Task: estimate the MACE-MPA-0 (machine-learned potential) result for Hf2CrCN2 (space group #139) (remark: not the ground state; without LO-TO splitting).
Answer: highest Γ-point phonon frequency 556 cm-1

Task: estimate the PBE+U result for HfTiO4 (hafnium titanium oxide) (space group #119) (under an applied pressure of 15 GPa).
Answer: mean atomic volume 12 Å3/atom

Q: What does GGA-PBE give for Ag3Ga3Sn2 intermetallic (space group #25)?
A: The calculated bandgap energy is 0.0 eV.

Q: What does GLLB-SC give for SnSi5Ge6 (space group #6) (-1.6% uniaxial strain parallel to [100])?
A: The conduction-band effective mass is 0.27 m_0.

Task: estimate the GGA-PBE result for ScInO3 (scandium indium oxide) (space group #161).
Answer: conduction-band effective mass 0.39 m_0

Task: estimate the DFT-LDA result for RhRu2Al6 (space group C2/m) (at 15 GPa) (remark: doubtful).
Answer: N(E) within ~0.2 eV of E_F 0.309 states/eV per atom

Q: What does GGA-PBE give for monoclinic HfO2 (space group #14) ((100)-plane biaxial strain: -1.5%) (remark: doubtful)?
A: The shortest center-to-vertex distance in the Hf coordination polyhedron is 2.053 Å.

Task: estimate the GGA-PBE result for Tl2ClBr (space group P4/mmm).
Answer: mean atomic volume 31 Å3/atom